- FeRhO3 (No. 148): r2SCAN+U bulk elastic modulus 225 GPa
- Rb2GaAlSn4 (No. 4), temperature: 900, bands: hse06, carriers: electrons, doping: 19: r2SCAN's bands fitted to HSE06's (with spin-orbit coupling) HSE06+SOC band gap of the bands used 0.78 eV
- Ge3TeSe2 (No. 62): r2SCAN+rVV10 ρ 5.49 g cm⁻³, decomposition energy (negative if stable) 48 meV atom⁻¹, atomisation energy per atom 3.48 eV/atom
- IrPSe (No. 198): r2SCAN+rVV10 G 127 GPa, Young's modulus E 312 GPa
- Be2AlF7 (No. 149), temperature: 300, grain: 20: r2SCAN lattice contribution to the thermal conductivity at room temperature, maximized over direction (Boltzmann equation, r2SCAN functional) 10.20 W m⁻¹ K⁻¹, κL (avg., isotopically pure, 300 K, r2SCAN-BTE) 9.88 W m⁻¹ K⁻¹, four-phonon (4ph) share of scattering among the phonons responsible for heat transport at room temperature from the Peierls–Boltzmann equation in r2SCAN 10.9 %, phonon mean-free-path at a normalised accumulated thermal conductivity of 0.5 at room temperature (Peierls–Boltzmann equation, r²SCAN) 40.9 nm, κ_lat along the a axis at room temperature from the phonon Boltzmann equation in r2SCAN 10.20 W m⁻¹ K⁻¹, κ_lat,b (300 K, BTE, r2SCAN) 10.20 W m⁻¹ K⁻¹
- NbReTe (No. 216), (110) facet: r2SCAN γ_surf 1.7 J m-2
- Ac2PdHg (No. 225): r2SCAN net spin moment 0.0 μB per atom
- RbPbAu3Si2Te6 (No. 149): r2SCAN+rVV10 G 8 GPa, Young's modulus E 22 GPa
- Cs3CuO3 (C2/m): r2SCAN+U ρ 5.36 g cm⁻³, decomposition energy (negative if stable) 61 meV atom⁻¹
- Y2NiRh (No. 225), spin-orbit: if heavy: r2SCAN r2SCAN resistivity of a square wire of width 8 nm at room temperature, including any spin-orbit correction 15.2 μΩ-cm
- AgHg3 (No. 221): r2SCAN enthalpy of formation 0.1 eV/atom
- ScZr2 (No. 166), spin-orbit: if heavy: anisotropic Eliashberg theory in r2SCAN Tc (anisotropic Eliashberg, r2SCAN, any SOC correction included) 8.9 K
- CaSi2B2O8 (P-1): HSE06 calculated minimum vertical gap between the valence and conduction bands 8.40 eV
- Mg2RhPdIn2 (No. 115), (101) facet: r2SCAN γ_surf 1.2 J m-2
- Hf3W2Si3B (No. 193), (10-10) facet: r2SCAN work function Φ 4.8 eV
- Cs2KBiF6 (Fm-3m): HSE06 valence-band Nv*K* at the HSE06 level 3.0, smallest principal hole effective mass (HSE06) 3.33 m_0, mh* in the heaviest direction (HSE06) 3.33 m_0, smallest HSE06-calculated vertical energy distance from the hole band to the next band near the VB edge 2.58 eV, assured HSE06 complexity factor for holes 3.0, assured hole DOS mass mdh calculated with the HSE06 hybrid functional 6.93 m_0
- CsSrSbO3 (No. 198), temperature: 300: r2SCAN lattice contribution to the thermal conductivity at room temperature, maximized over direction (Boltzmann equation, r2SCAN functional) 0.50 W m⁻¹ K⁻¹, κL (avg., isotopically pure, 300 K, r2SCAN-BTE) 0.50 W m⁻¹ K⁻¹, four-phonon (4ph) share of scattering among the phonons responsible for heat transport at room temperature from the Peierls–Boltzmann equation in r2SCAN 16.4 %, phonon mean-free-path at a normalised accumulated thermal conductivity of 0.5 at room temperature (Peierls–Boltzmann equation, r²SCAN) 6.9 nm, κ_lat along the a axis at room temperature from the phonon Boltzmann equation in r2SCAN 0.50 W m⁻¹ K⁻¹, κ_lat,b (300 K, BTE, r2SCAN) 0.50 W m⁻¹ K⁻¹
- Mg3Cd5SbN (P4mm): r2SCAN bulk resistivity times mean free path, ρ0λ 25.9 10⁻¹⁶ Ω m², ρ0λ along the optimal transport axis 17.3 10⁻¹⁶ Ω m², current spin polarisation (positive for majority spin) 0.00 %
- Sr3Ge2P2 (No. 11), (10-1) facet: r2SCAN+rVV10 work function Φ 2.8 eV
- InS (Pbca), temperature: 600, bands: hse06, carriers: holes, doping: 19: perturbation theory (r2SCAN) ε∞ used in AMSET 7.3
- KMn2HTe2 (No. 59): r2SCAN+rVV10 ρ 4.09 g cm⁻³, decomposition energy (negative if stable) 60 meV atom⁻¹, atomisation energy per atom 3.15 eV/atom
- Cu2SiSe3 (Imm2): r2SCAN+rVV10 atomic volume 20 Å^3/atom
- V5Si3 (P63/mcm): r2SCAN (remark: the magnetic order is undecided) net spin moment 0.2 μB per atom
- SnMo2O8 (No. 14): vdW-DF3-opt2 net spin moment 0.0 μB per atom
- 2H-WTe2 (P63/mmc): HSE06 calculated minimum vertical gap between the valence and conduction bands 1.35 eV
- W2CuGa2Al3 (No. 115): revTPSS enthalpy of formation -0.1 eV/atom
- Rh2O3(II)-type Cr2O3: r2SCAN+U largest site-resolved magnetic moment 2.38 Bohr magnetons, net magnetization 0.00 T, E(lowest non-FM order) − E(FM) -19 meV per magnetic atom [lab value: Cr2O3 (R-3c): ordered moment = 2.76 μB (for Cr, extrapolated to 0 K)]
- ZrWMo2O8 (No. 36): HSE06 atomic volume 12 Å^3/atom
- Sr8Ni7H24 (Pm-3m): r2SCAN ρ 4.72 g cm⁻³, decomposition energy (negative if stable) 5 meV atom⁻¹, atomisation energy per atom 3.13 eV/atom, density of states at the Fermi energy 0.14 per eV per atom
- Li2CuTaSe4 (No. 111), temperature: 300: HSE06 κL along the highest-κL direction (BTE, HSE06, 300 K) 6.68 W m⁻¹ K⁻¹, isotropic average of κl at room temperature in the absence of isotopic disorder (HSE06 Boltzmann transport calculation) 3.84 W m⁻¹ K⁻¹, relative weight of the four-phonon channel in the scattering of phonons that carry heat, from HSE06-based Boltzmann transport at room temperature 28.5 %, phonon mean free path at 50% cumulative lattice thermal conductivity at room temperature (BTE, HSE06) 59.3 nm, HSE06 lattice thermal conductivity in the a direction at room temperature from the phonon BTE 2.35 W m⁻¹ K⁻¹, lattice thermal conductivity κb at room temperature from HSE06 BTE calculations 2.35 W m⁻¹ K⁻¹
- Na3Cu3SeS2 (No. 63), gap: HSE06, wavelength: 589, thickness: 500: HSE06 (with r2SCAN's spin-orbit coupling added) calculated fundamental gap including spin–orbit effects 1.44 eV, calculated lowest direct gap minus fundamental gap (SOC included) 0.00 eV
- CaOs2O6 (No. 162): r2SCAN largest site-resolved magnetic moment 1.24 Bohr magnetons, net magnetization 0.00 T, E(lowest non-FM order) − E(FM) -187 meV per magnetic atom